DFT results

S2W (P6_3/mmc), +2.4% uniaxial strain along [11-20], other dimensions held; PBE+D3(BJ); avg. NN distance rNN 2.405 Å; shortest center-to-vertex distance in the W coordination polyhedron 2.405 Å; maximum first-shell W–neighbour separation r_max 2.421 Å
BiSb3Se3Te3, free-standing 2D crystal, +1.2% biaxial strain in its plane; DFT (PBEsol); avg. NN distance rNN 2.902 Å; out-of-plane distance between the outermost atoms 7.035 Å; shortest center-to-vertex distance in the Bi coordination polyhedron 2.885 Å; maximum first-shell Bi–neighbour separation r_max 3.086 Å
As2BaCdO7 (P-1), +3% biaxial strain in the (001) plane, other dimensions held; DFT (PBEsol); avg. NN distance rNN 1.855 Å; shortest center-to-vertex distance in the As coordination polyhedron 1.693 Å; maximum first-shell As–neighbour separation r_max 1.795 Å
ScIn2N3 (Cmc21), +1% uniaxial strain along [001], other dimensions held; r2SCAN meta-GGA; avg. NN distance rNN 2.129 Å; shortest center-to-vertex distance in the In coordination polyhedron 2.170 Å; maximum first-shell In–neighbour separation r_max 2.187 Å
Hf2SnGeO8 (Cmmm), +1.5% biaxial strain in the (010) plane, other dimensions held; r2SCAN meta-GGA; avg. NN distance rNN 1.998 Å; shortest center-to-vertex distance in the Hf coordination polyhedron 2.079 Å; maximum first-shell Hf–neighbour separation r_max 2.092 Å
BSb, free-standing 2D crystal; DFT (PBE); avg. NN distance rNN 2.158 Å; out-of-plane distance between the outermost atoms 0.000 Å; lattice parameter a 3.738 Å; average Sb-site bond length (3 nearest neighbors) 2.158 Å
ordered SnS0.5Se0.5 (Pmn2_1), +3% biaxial strain in the (010) plane, other dimensions held; rev-vdW-DF2; avg. NN distance rNN 2.712 Å; shortest center-to-vertex distance in the S coordination polyhedron 2.638 Å; maximum first-shell S–neighbour separation r_max 2.733 Å
O5Ta2 (Pmmn), -1.5% biaxial strain in the (001) plane, other dimensions held; DFT (PBE); avg. NN distance rNN 1.902 Å; shortest center-to-vertex distance in the O coordination polyhedron 1.868 Å; maximum first-shell O–neighbour separation r_max 2.189 Å
Ca2In2O5 (Ima2), +1% biaxial strain in the (001) plane, other dimensions held; DFT (PBE); avg. NN distance rNN 2.157 Å; shortest center-to-vertex distance in the In coordination polyhedron 2.061 Å; maximum first-shell In–neighbour separation r_max 2.295 Å
ordered ZnS0.5Se0.5 (P-4m2), +2.4% biaxial strain in the (110) plane, other dimensions held; DFT (PBE); avg. NN distance rNN 2.437 Å; shortest center-to-vertex distance in the Zn coordination polyhedron 2.416 Å; maximum first-shell Zn–neighbour separation r_max 2.498 Å
YTaO4 (I-4m2), +2.4% biaxial strain in the (001) plane, other dimensions held; r2SCAN meta-GGA; avg. NN distance rNN 2.039 Å; shortest center-to-vertex distance in the Y coordination polyhedron 2.197 Å; maximum first-shell Y–neighbour separation r_max 2.197 Å
Al2CNTi4 (P-3m1), on the lattice of Zr4Al2CN; DFT (PBEsol); avg. NN distance rNN 2.409 Å; average Ti-site bond length (3 nearest neighbors) 2.175 Å
vacancy-ordered double perovskite Br6Rb2Sn, on the lattice of K2SnBr6; DFT (PBEsol); avg. NN distance rNN 2.859 Å; average Rb-site bond length (12 nearest neighbors) 3.722 Å
MgLa2TiO6 (P21/c), +3% biaxial strain in the (001) plane, other dimensions held; DFT (PBE); avg. NN distance rNN 2.108 Å; shortest center-to-vertex distance in the Ti coordination polyhedron 1.993 Å; maximum first-shell Ti–neighbour separation r_max 2.036 Å
O6PbSb2 (P-31m), +2.4% biaxial strain in the (10-10) plane, other dimensions held; r2SCAN meta-GGA; avg. NN distance rNN 2.077 Å; shortest center-to-vertex distance in the Pb coordination polyhedron 2.627 Å; maximum first-shell Pb–neighbour separation r_max 2.659 Å
H6LaO6Y (P-6), +2.4% biaxial strain in the (0001) plane, other dimensions held; r2SCAN meta-GGA; avg. NN distance rNN 1.187 Å; shortest center-to-vertex distance in the La coordination polyhedron 2.559 Å; maximum first-shell La–neighbour separation r_max 2.601 Å
ordered Cd0.75Zn0.25Se (P3m1), +4.5% uniaxial strain along [11-20], other dimensions held; DFT (PBEsol); avg. NN distance rNN 2.584 Å; shortest center-to-vertex distance in the Cd coordination polyhedron 2.637 Å; maximum first-shell Cd–neighbour separation r_max 2.661 Å
C2SiV (P3m1), on the lattice of WSiC2; r2SCAN meta-GGA; avg. NN distance rNN 1.926 Å; average V-site bond length (4 nearest neighbors) 1.997 Å
Br3RbSn (Pm-3m), +1% biaxial strain in the (111) plane, other dimensions held; DFT (PBE); avg. NN distance rNN 3.202 Å; shortest center-to-vertex distance in the Rb coordination polyhedron 4.171 Å; maximum first-shell Rb–neighbour separation r_max 4.199 Å
Y2CdP2Br2 (R3m), +1.5% biaxial strain in the (0001) plane, other dimensions held; r2SCAN meta-GGA; avg. NN distance rNN 2.697 Å; shortest center-to-vertex distance in the P coordination polyhedron 2.415 Å; maximum first-shell P–neighbour separation r_max 2.721 Å
AsGaInSb (Pmm2), +2.4% biaxial strain in the (001) plane, other dimensions held; DFT (PBE); avg. NN distance rNN 2.672 Å; shortest center-to-vertex distance in the Ga coordination polyhedron 2.617 Å; maximum first-shell Ga–neighbour separation r_max 2.723 Å
Ti3MoAl8 (Imm2), -3% uniaxial strain along [100], other dimensions held; DFT (PBEsol); avg. NN distance rNN 2.658 Å; shortest center-to-vertex distance in the Al coordination polyhedron 2.612 Å; maximum first-shell Al–neighbour separation r_max 2.879 Å
ordered NiGe0.5Si0.5 (Pmc2_1), -3.6% uniaxial strain along [100], other dimensions held; DFT (PBEsol); avg. NN distance rNN 2.271 Å; shortest center-to-vertex distance in the Si coordination polyhedron 2.248 Å; maximum first-shell Si–neighbour separation r_max 2.685 Å
ordered In0.5Ga0.5Se, free-standing 2D crystal, +0.75% biaxial strain in its plane; DFT (PBEsol); avg. NN distance rNN 2.561 Å; out-of-plane distance between the outermost atoms 5.066 Å; shortest center-to-vertex distance in the Se coordination polyhedron 2.513 Å; maximum first-shell Se–neighbour separation r_max 2.614 Å
Na2NbO6Ta (R3), +1.5% uniaxial strain along [0001], other dimensions held; DFT (PBE); avg. NN distance rNN 2.024 Å; maximum first-shell Na–neighbour separation r_max 2.589 Å
ReO3-type AlF3, +3% uniaxial strain along [001], other dimensions held; DFT (PBEsol); avg. NN distance rNN 1.818 Å; shortest center-to-vertex distance in the F coordination polyhedron 1.804 Å; maximum first-shell F–neighbour separation r_max 1.858 Å
Rb2SnF6 (P-3m1), on the lattice of Cs2SnF6; DFT (PBEsol); avg. NN distance rNN 2.244 Å; average Rb-site bond length (12 nearest neighbors) 3.174 Å
Al2GaIn5Se8 (C2), on the lattice of In5Al2GaTe8; r2SCAN meta-GGA; avg. NN distance rNN 2.649 Å; average distance from the Se site to its first coordination shell 2.700 Å
B4 MgO, +1.12% shear strain between [1-100] and [11-20]; DFT (PBEsol); avg. NN distance rNN 1.973 Å; shortest center-to-vertex distance in the O coordination polyhedron 1.973 Å; maximum first-shell O–neighbour separation r_max 1.993 Å
NiAs-type MoN (P63/mmc), +6.75% shear strain between [11-20] and [0001]; DFT (PBEsol); avg. NN distance rNN 2.100 Å; shortest center-to-vertex distance in the N coordination polyhedron 2.100 Å; maximum first-shell N–neighbour separation r_max 2.225 Å
Co3Ge2SiZr3 (P-6), on the lattice of Ti3Co3Ge2Si; DFT (PBEsol); avg. NN distance rNN 2.414 Å; average Zr-site bond length (15 nearest neighbors) 2.833 Å
GaInPSb (P3m1), on the lattice of InAlPSb; DFT (PBE); avg. NN distance rNN 2.520 Å; average Ga-site bond length (4 nearest neighbors) 2.595 Å